Computed values

| formula | symmetry | system | theory | remark | result |
|---|---|---|---|---|---|
| SiO₂ | P3₁21, trigonal | α-quartz structure, uniaxial strain perpendicular to the (0001) plane, in-plane lattice parameters fixed | r2SCAN | - | in-plane normal stress component parallel to [21̄1̄0] at the stress maximum (positive if tensile) 13.4 GPa; in-plane normal stress σ ⊥ [21̄1̄0] at σ_max (+ for tension) 13.4 GPa; smallest silicon–oxygen separation at maximum stress between atoms that were neighbours at zero strain 1.74 Å; d_max(Si–O) at peak stress over pairs that are neighbors at zero strain 1.84 Å |
| HfO2 | P21/c | baddeleyite structure, axes a < b < c, β = 100°, in uniaxial strain normal to (100), lateral lattice held | r2SCAN | past the first instability in r2SCAN | in-plane normal stress component parallel to [010] at the stress maximum (positive if tensile) 10.8 GPa; in-plane normal stress σ ⊥ [010] at σ_max (+ for tension) 5.25 GPa; smallest hafnium–oxygen separation at maximum stress between atoms that were neighbours at zero strain 2.06 Å; d_max(Hf–O) at peak stress over pairs that are neighbors at zero strain 2.52 Å; shortest O–O bond length at peak stress among bonds present in the unstrained crystal 2.57 Å; longest O–O bond length at peak stress (bonds as defined in the unstrained crystal) 2.66 Å |
| RuAl | Pm3̄m, cubic | (111) biaxial tension, equal in-plane strains, zero out-of-plane normal stress | r2SCAN | run without spin, though a magnetic state lies lower at the highest stress; past the first instability in r2SCAN | in-plane normal stress component parallel to [11̄0] at the stress maximum (positive if tensile) 37.2 GPa; in-plane normal stress σ ⊥ [11̄0] at σ_max (+ for tension) 37.2 GPa; smallest ruthenium–aluminum separation at maximum stress between atoms that were neighbours at zero strain 2.41 Å; d_max(Ru–Al) at peak stress over pairs that are neighbors at zero strain 3.03 Å; shortest Ru–Ru bond length at peak stress among bonds present in the unstrained crystal 3.33 Å; longest Ru–Ru bond length at peak stress (bonds as defined in the unstrained crystal) 3.33 Å |
| Al | Fm-3m | in biaxial tension in (111), equal strains in the plane, free along its normal | r2SCAN | - | in-plane normal stress component parallel to [11̄0] at the stress maximum (positive if tensile) 8.43 GPa; in-plane normal stress σ ⊥ [11̄0] at σ_max (+ for tension) 8.43 GPa; shortest Al–Al bond length at peak stress among bonds present in the unstrained crystal 2.78 Å; longest Al–Al bond length at peak stress (bonds as defined in the unstrained crystal) 3.16 Å |